First-principles data

r2SCAN run on ruthenium aluminide (No. 221), substitutional V on the Ru site at the [001](110) unstable stacking fault (remark: this method probably overstates the magnetism) finished: vanadium Bader net charge at the nearest site to the fault plane = 0.67 e, distance between vanadium and its closest atom, for V on the site nearest the fault plane = 2.495 Å, Bader charge of V far from the fault = 0.83 e, dNN(V) far from the fault = 2.572 Å
r2SCAN+rVV10 run on one V atom on free-standing monolayer 1T-PtSe2 with one Se vacancy in the upper face, where it lands from above finished: q_Bader(V) = 1.26 e, Hirshfeld-partitioned spin magnetization on V = 1.44 Bohr magnetons, N↑ − N↓ = 1 Bohr magnetons, shortest V–Pt interatomic distance = 2.39 Å